Simulation summary

Q: What does LDA give for the (0001) face of copper hafnium phosphide Cu₂HfP₂ (P3̄m1) (18.2 Å film)?
A: The density of states within about 0.2 eV of the Fermi energy is 0.153 states/eV per atom.

Q: What does PBEsol give for the (100) face of ordered PtGe₀.₅Si₀.₅ (Pmn2₁) (5.4 Å film)?
A: The density of states within about 0.2 eV of the Fermi energy is 0.440 states/eV per atom.

Q: What does PBEsol give for the (001) face of lithium germanide LiGe (I4₁/amd) (22.9 Å film)?
A: The density of states within about 0.2 eV of the Fermi energy is 0.195 states/eV per atom.

Task: estimate the PBE result for a (101̄0)-oriented film of Ag (about 10 Å thick).
Answer: density of states within about 0.2 eV of the Fermi energy 0.288 states/eV per atom

Q: What does LDA give for an atomically thin sheet of 2H-TaS₂ (P6₃/mmc) (4 layers)?
A: The density of states within about 0.2 eV of the Fermi energy is 0.743 states/eV per atom.

Q: What does PBEsol give for the (010) face of titanium silicide TiSi (Cmmm) (12.4 Å film)?
A: The density of states within about 0.2 eV of the Fermi energy is 0.674 states/eV per atom.

Task: estimate the r2SCAN+D3(BJ) result for an atomically thin sheet of sodium titanium tungsten oxide NaTiWO₄ (P3m1) (1 layer).
Answer: density of states within about 0.2 eV of the Fermi energy 0.417 states/eV per atom, spin polarization near the Fermi level 42.39 % and maximum local spin moment 0.372 μB

Q: What does PBE+D3(BJ) give for the (100) face of Li₂Mg intermetallic (Cmcm) (4.9 Å film)?
A: The density of states within about 0.2 eV of the Fermi energy is 0.520 states/eV per atom.

Q: What does rev-vdW-DF2 give for the (001) surface of PdSe2 (Pa-3) (6.3 Å film)?
A: The density of states within about 0.2 eV of the Fermi energy is 0.248 states/eV per atom.

Q: What does rev-vdW-DF2 give for a (110)-oriented film of Ra (about 11 Å thick, with Mo for the outermost Ra)?
A: The density of states within about 0.2 eV of the Fermi energy is 1.004 states/eV per atom, the spin polarization near the Fermi level is -55.69 % and the maximum local spin moment is 3.989 μB.

Task: estimate the r2SCAN result for the (100) face of cuprostibite (Cu₂Sb) (10.1 Å film).
Answer: density of states within about 0.2 eV of the Fermi energy 0.285 states/eV per atom

Task: estimate the r2SCAN+rVV10 result for an atomically thin sheet of tantalum molybdenum selenide TaMoSe₄ (Cm) (5 layers).
Answer: density of states within about 0.2 eV of the Fermi energy 0.523 states/eV per atom

Q: What does PBE give for the (10-10) surface of Ti2CO (R-3m) (5.2 Å film)?
A: The density of states within about 0.2 eV of the Fermi energy is 0.590 states/eV per atom.

Q: What does PBEsol give for the (112̄0) face of hcp Ni (7.5 Å film)?
A: The density of states within about 0.2 eV of the Fermi energy is 1.836 states/eV per atom, the spin polarization near the Fermi level is -81.35 % and the maximum local spin moment is 0.808 μB.

Task: estimate the PBE result for TiAl₄ intermetallic (C2/m).
Answer: density of states within about 0.2 eV of the Fermi energy 0.496 states/eV per atom

Task: estimate the PBEsol result for the (010) surface of TiNiS2 (Imm2) (11.2 Å film).
Answer: density of states within about 0.2 eV of the Fermi energy 0.559 states/eV per atom

Q: What does PBEsol give for TiNbAl₆ intermetallic (C2/m)?
A: The density of states within about 0.2 eV of the Fermi energy is 0.332 states/eV per atom.

Task: estimate the PBEsol result for the tantalum molybdenum nitride TaMoN₂ (P3̄m1).
Answer: density of states within about 0.2 eV of the Fermi energy 0.392 states/eV per atom and avg. Fermi velocity vF 6.191 10⁵ m/s

Task: estimate the PBEsol result for the (10-10) surface of Zr3CN2 (P-3m1) (8.5 Å film).
Answer: density of states within about 0.2 eV of the Fermi energy 0.334 states/eV per atom

Task: estimate the LDA result for the (111) face of Co₃Au intermetallic (Pm3̄m) (8.4 Å film) (remark: doubtful).
Answer: density of states within about 0.2 eV of the Fermi energy 1.002 states/eV per atom and spin polarization near the Fermi level -67.36 %

Task: estimate the PBEsol result for the (11-20) surface of Ru2Ni (P-3m1) (5.3 Å film).
Answer: density of states within about 0.2 eV of the Fermi energy 1.436 states/eV per atom

Task: estimate the PBE result for SnGeSi (P3m1) (remark: doubtful).
Answer: density of states within about 0.2 eV of the Fermi energy 0.031 states/eV per atom

Task: estimate the RPBE+D3 result for the (100) face of strontium tin phosphide SrSnP (P4/nmm) (10.8 Å film).
Answer: density of states within about 0.2 eV of the Fermi energy 0.332 states/eV per atom

Q: What does PBEsol give for the (11-20) surface of Ti3NbCN3 (R3m) (4.5 Å film)?
A: The density of states within about 0.2 eV of the Fermi energy is 0.501 states/eV per atom.

Q: What does r2SCAN+rVV10 give for a sheet of TaWS4 (Cm) (3 layers)?
A: The density of states within about 0.2 eV of the Fermi energy is 0.351 states/eV per atom.

Task: estimate the PBE result for the (11-20) surface of PtCu (P-6m2) (8.2 Å film).
Answer: density of states within about 0.2 eV of the Fermi energy 0.844 states/eV per atom

Task: estimate the PBE result for the tantalum vanadium sulfide TaVS₅ (Pmm2).
Answer: density of states within about 0.2 eV of the Fermi energy 0.270 states/eV per atom

Q: What does PBEsol give for the (001) face of rock-salt HfN (Fm3̄m) (13.5 Å film)?
A: The density of states within about 0.2 eV of the Fermi energy is 0.267 states/eV per atom.

Task: estimate the PBEsol result for the cobalt nickel germanide Co₂NiGe (Fm3̄m).
Answer: density of states within about 0.2 eV of the Fermi energy 1.241 states/eV per atom, avg. Fermi velocity vF 2.328 10⁵ m/s, spin polarization near the Fermi level -56.66 %, c11 214.9 GPa, c12 219.3 GPa and c44 143.5 GPa

Task: estimate the r2SCAN result for the (112̄0) face of BaAu₂ intermetallic (P6/mmm) (9.6 Å film) (remark: doubtful).
Answer: density of states within about 0.2 eV of the Fermi energy 0.254 states/eV per atom

Task: estimate the r2SCAN+D3(BJ) result for hexagonal diamond Sn (P63/mmc) (remark: doubtful).
Answer: density of states within about 0.2 eV of the Fermi energy 0.029 states/eV per atom

Q: What does PBE give for a (101̄0)-oriented film of zirconium nitride ZrN (about 8 Å thick, with Hf for the outermost Zr)?
A: The density of states within about 0.2 eV of the Fermi energy is 0.389 states/eV per atom.